Task: estimate the r²SCAN result for Sr2CaAg6 in No. 191.
Answer: formation energy -0.25 eV/atom

Q: What does r²SCAN give for Ce2PbH2 in No. 139?
A: The formation energy is -0.74 eV/atom.

Task: estimate the r²SCAN+rVV10 result for K3La2AcTe6 in No. 12.
Answer: formation energy -1.75 eV/atom

Q: What does r²SCAN give for TiV5Sn2 in No. 115?
A: The formation energy is -0.17 eV/atom.

Q: What does r²SCAN give for Y2Ni15Cu2 in No. 166?
A: The formation energy is -0.17 eV/atom.

Q: What does r²SCAN+rVV10 give for Rb2NaPaS4 in No. 10?
A: The formation energy is -1.69 eV/atom.

Q: What does r²SCAN give for CaZnSnO4 in Imma?
A: The formation energy is -2.16 eV/atom.

Task: estimate the r²SCAN result for L12 erbium trialuminide.
Answer: formation energy -0.46 eV/atom

Q: What does r²SCAN+rVV10 give for WOTe7Br5 in No. 54?
A: The formation energy is -0.47 eV/atom.

Q: What does r²SCAN give for Ca3Mg4Zn4 in No. 71?
A: The formation energy is -0.17 eV/atom.

Task: estimate the r²SCAN result for Pt5Zn3 in No. 65.
Answer: formation energy -0.50 eV/atom

Task: estimate the r²SCAN+rVV10 result for IrWSe4 in Cm.
Answer: formation energy -0.41 eV/atom

Q: What does r²SCAN+rVV10 give for AgInCl5 in No. 15?
A: The formation energy is -1.02 eV/atom.

Task: estimate the r²SCAN result for Rb3Y2InO6 in No. 12.
Answer: formation energy -2.52 eV/atom

Q: What does r²SCAN give for Sc6CP2Se3 in C2/m?
A: The formation energy is -1.68 eV/atom.

Q: What does r²SCAN give for NiPd5 in No. 123?
A: The formation energy is -0.01 eV/atom.

Task: estimate the r²SCAN+U result for KCo2O4 in No. 59.
Answer: formation energy -1.34 eV/atom

Q: What does r²SCAN+rVV10 give for Cs2NiAs2 in No. 63?
A: The formation energy is -0.56 eV/atom.

Q: What does r²SCAN give for Ca3CuIn3Sn2 in No. 189?
A: The formation energy is -0.54 eV/atom.

Q: What does r²SCAN+rVV10 give for C12H18 in No. 2?
A: The formation energy is -0.13 eV/atom.

Q: What does r²SCAN give for YAg6Al6 in No. 71?
A: The formation energy is -0.18 eV/atom.

Q: What does r²SCAN give for HfAsSe in No. 71?
A: The formation energy is -1.19 eV/atom.

Q: What does r²SCAN+rVV10 give for Tl3PuS3 in No. 11?
A: The formation energy is -1.05 eV/atom.

Task: estimate the r²SCAN result for LuCoH3 in No. 63.
Answer: formation energy -0.53 eV/atom

Task: estimate the r²SCAN result for CaPd2Zn10 in Fmmm.
Answer: formation energy -0.29 eV/atom

Task: estimate the r²SCAN result for Li2PuPN in No. 140.
Answer: formation energy -1.07 eV/atom

Q: What does r²SCAN give for ScMg2ZrCu2Au2 in No. 115?
A: The formation energy is -0.46 eV/atom.

Task: estimate the r²SCAN+rVV10 result for EuSn2I6 in R-3m.
Answer: formation energy -0.96 eV/atom

Task: estimate the r²SCAN result for Au7Zn2Ga in No. 15.
Answer: formation energy -0.13 eV/atom

Task: estimate the r²SCAN+rVV10 result for TlSrSCl in No. 160.
Answer: formation energy -1.84 eV/atom

Q: What does r²SCAN give for RbAg(NO3)2 in P21/c?
A: The formation energy is -0.68 eV/atom.

Q: What does r²SCAN give for BaMg2Ir in No. 63?
A: The formation energy is -0.29 eV/atom.